DFT results

formula, symmetry, system, experimental value, method, formation energy [eV per atom]
LiFeS2, "P1, No. 1", -, -, r²SCAN, -0.92
GdBi3O4Cl4, Pmm2, -, -, r2SCAN+D3, -1.98
K4ZnAs2, "R-3m, No. 166", -, -, PBE, -0.47
KAuBr3, "I4/mmm, No. 139", -, -, r2SCAN+rVV10, -0.90
Zr3MoO9, P-3, -, -, r2SCAN+rVV10, -3.20
LiMgMn2S4, "P1, No. 1", -, -, r²SCAN, -1.19
Cs3Mo2I9, "P-3m1, No. 164", -, -, r2SCAN+rVV10, -0.97
SnO, P-43m, -, "SnO (tetragonal, P4/nmm): formation enthalpy -286 kJ/mol", PBE, -1.06
NaSbO3, "C2/m, No. 12", -, -, optB86b-vdW, -1.69
La2MgZrO6, R-3, -, -, r²SCAN, -3.58
Li2NbH7, P1, -, -, r²SCAN, -0.30
NaCr4VS8, Cm, -, -, r²SCAN, -1.12
MoNiAs, "P-62m, No. 189", -, -, PBE, -0.20
La2BiH3, "P-3m1, No. 164", -, -, r²SCAN, -0.86
Bi2O2S, "Amm2, No. 38", -, -, r2SCAN+D4, -1.04
LiYSn, "P6_3mc, No. 186", -, -, PBE, -0.68
Na2ZnO2, "P2_1/c, No. 14", -, "Na2ZnO2 (phase not stated): formation enthalpy -188 kcal/mol, or -1.63 eV/atom (298 K)", r²SCAN, -1.54
RbPt3B2, P6/mmm, -, -, PBE, -0.15
NbAu5Ga2, Pmc21, no spin, -, r²SCAN, -0.09
NaReF6, Fm-3m, -, -, r²SCAN, -2.58
KIr2In9, "P6/mmm, No. 191", -, -, r²SCAN, -0.31
VOF, "P2_1/c, No. 14", -, -, r²SCAN, -2.93
UHf2ZrN4, "R-3m, No. 166", -, -, r²SCAN, -1.86
V3O7, "P-1, No. 2", -, V3O7 (C2/c): formation enthalpy -2327.9 kJ/mol (298 K), r2SCAN+U, -2.27